At the r2SCAN+U+rVV10 level, Rb3Mn2F9 [No. 5] shows a ΔEf of -2.97 eV atom⁻¹.
According to r2SCAN+U, K3FeO5 [I4/mcm] has an atomic volume of 16.8 Å³ per atom.
According to r2SCAN+rVV10, LaTeF [No. 129] has an atomic volume of 23.3 Å³ per atom.
At the r2SCAN+U level, BaVO3 [No. 99] shows a density ρ of 6.16 g cm⁻³ and an energy above the convex hull of competing phases of 96 meV atom⁻¹.